InAu2BaSe4 [I222] / r2SCAN+rVV10 / bulk elastic modulus 41 GPa